Simulation summary

Sr2NiZn6Ga (No. 166)
functional: DFT-r2SCAN
interband ε2 (3 eV): 13
interband ε2 (5 eV): 4.3

La5AuS4 (No. 12)
functional: r2SCAN+rVV10
interband ε2 (0.5 eV): 48
interband ε2 (0.75 eV): 42
interband ε2 (1 eV): 30
interband ε2 (1.25 eV): 19
interband ε2 (1.5 eV): 9.2
interband ε2 (2 eV): 3.7

CaPd7Ge2 (No. 139)
functional: DFT-r2SCAN
interband ε2 (3 eV): 11
interband ε2 (5 eV): 6.0

RhPtP (No. 54)
functional: DFT-r2SCAN
interband ε2 (0.5 eV): 32
interband ε2 (0.75 eV): 25
interband ε2 (1 eV): 26
interband ε2 (1.25 eV): 25
interband ε2 (1.5 eV): 22
interband ε2 (2 eV): 17

Mg3Ag6In2 (C2/m)
functional: DFT-r2SCAN
interband ε2 (0.5 eV): 93
interband ε2 (0.75 eV): 58
interband ε2 (1 eV): 28
interband ε2 (1.25 eV): 17
interband ε2 (1.5 eV): 16
interband ε2 (2 eV): 23

PtAu2Zn8 (C2/m)
functional: DFT-r2SCAN
interband ε2 (0.5 eV): 87
interband ε2 (0.75 eV): 56
interband ε2 (1 eV): 35
interband ε2 (1.25 eV): 25
interband ε2 (1.5 eV): 18
interband ε2 (2 eV): 13

La2Ir3PdSn4 (P-4m2)
functional: DFT-r2SCAN
interband ε2 (0.5 eV): 58
interband ε2 (0.75 eV): 52
interband ε2 (1 eV): 39
interband ε2 (1.25 eV): 25
interband ε2 (1.5 eV): 15
interband ε2 (2 eV): 12

La3Sn7 (No. 65)
functional: DFT-r2SCAN
interband ε2 (3 eV): 14
interband ε2 (5 eV): 7.3